Ga2Al4N3As3 (P3m1) by r2SCAN meta-GGA → near-Fermi-level density of states (DOS, window half-width ≈ 0.4 eV) 0.061 states/eV per atom
Rb2Na2TiTe4 (C222) by PET-MAD-S 1.6 (machine-learned potential) → cell volume per atom 40 Å^3/atom
Ti4ZnInO2 (P-6m2), biaxially strained by +2.4% in the (10-10) plane, cell otherwise fixed by r2SCAN meta-GGA → mean NN distance 2.316 angstrom, distance from zinc to the closest atom in its first coordination shell 2.832 angstrom, longest Zn bond length in the first coordination shell 3.089 angstrom
Sr2AgAs (R-3m) by HSE06 hybrid DFT → computed direct band gap 1.154 eV
CsSrSb (P4/nmm) by PET-OMat-S+D3(BJ) (machine-learned potential) → shear modulus (VRH average) 7.75 GPa, Young's modulus (Voigt–Reuss–Hill average) 20.05 GPa, C11 29.27 GPa, C12 6.96 GPa, C13 11.36 GPa, C33 28.41 GPa
ordered Al0.5Ga0.5NbO4 (Cm) by r2SCAN meta-GGA → cell volume per atom 12 Å^3/atom
Ta4Nb4NiPd3 (I4mm), at 1.5 GPa by r2SCAN meta-GGA (remark: without LO-TO splitting) → highest phonon wavenumber at q = 0 (without LO–TO splitting) 257 cm-1
Mg3N2 (P63/mmc), -0.75% biaxial strain in the (0001) plane by DFT-LDA → cell volume per atom 12 Å^3/atom
Yb6NbO12 (R-3) by DFT (PBEsol) (remark: doubtful: two programs disagree under PBEsol) → E_form -2.9 eV per atom
BaAg2 (P6/mmm) by DFT-LDA → computed band gap Eg 0.0 eV
Sc2ZrCo3 (P4/mmm) by HSE06 hybrid DFT → computed band gap Eg 0.0 eV
LaLuCu2O4 (P-3m1) by DFT (PBEsol) → E_form -2.3 eV per atom
Mo2NiGa (F-43m), on the lattice of Fe2NiGa by HSE06 hybrid DFT → total magnetic moment per atom 0.3 μ_B/atom
BaMg2Cu2 (I4/mmm) by r2SCAN meta-GGA → lowest Γ-point phonon frequency excluding acoustic modes (imaginary reported as negative) 93.50 cm-1
lanthanum yttrium oxide (P3m1) by r2SCAN meta-GGA (remark: without LO-TO splitting) → highest phonon wavenumber at q = 0 (without LO–TO splitting) 492 cm-1
HfSn3Zr4N2 (Fmmm) by r2SCAN meta-GGA → E_form -0.4 eV per atom